Calculations on CaSn2Se2S (Amm2) with HSE06 yield a volume per atom of 26 Å3/atom.
With PET-OMAD-S (machine-learned potential), we obtain for blue gold (AuIn2) (+1.6% strain along [111], no Poisson relaxation) a wavenumber of the lowest-lying optical phonon at the Brillouin zone centre (negative if imaginary) of 110.6 cm^-1.
With r²SCAN, we obtain for ordered Ge0.25Si0.75O2 (P2/m) a Debye characteristic temperature from elastic data of 1061 K.
Calculations on SiCN2 (Pmn21) (+3% biaxial strain in the (001) plane, other dimensions held) with HSE06 yield a calculated E_g (direct) of 3.150 eV.
Calculations on Sr2PdPtSn6 (Amm2) with GGA-PBEsol yield a calculated band gap E_g of 0.0 eV.
Calculations on TlLiCu2Br4 (I222) with MS-PBEl yield a calculated band gap E_g of 2.6 eV.
Calculations on Li2RbPSeS3 (Cm) with PET-OMat-S (machine-learned potential) yield a G_VRH of 12.98 GPa, a VRH Young's modulus of 33.39 GPa, an ω_max(Γ) of the simulation cell of 518.3 cm^-1, an alloy formation enthalpy from the I-42m parent compounds Li2RbPS4 and Li2RbPSe4 of 2.646 meV/atom, a Poisson's ratio (Hill) of 0.286 and a polycrystalline longitudinal elastic wave velocity v_l of 4.040 km s⁻¹.
With SevenNet-0 (machine-learned potential), we obtain for Mn2FeAl3 (P4/mmm) (+2.25% shear strain between [001] and [110]) a wavenumber of the lowest-lying optical phonon at the Brillouin zone centre (negative if imaginary) of 128.4 cm^-1.